Ca6PtZn5 [Cmmm] by DFT (r2SCAN) -> real part of the dielectric constant at a wavelength of 633 nm -5.8, imaginary permittivity ε″ at 633 nm 4.5
CaSiN₂ [No. 64] by DFT (r2SCAN) -> electron band mass 1.40 m₀